Simulation summary

Na2Ni(PO4)F (No. 14) by r2SCAN+U -> electron effective mass 49.00 mₑ
Li2BaPu2O7 (I4/mmm) by r²SCAN -> electron effective mass 11.00 mₑ
SrLaAgSeS2 (No. 63) by r2SCAN+rVV10 -> electron effective mass 1.10 mₑ
PuO(OH) (No. 11) by r²SCAN -> electron effective mass 22.00 mₑ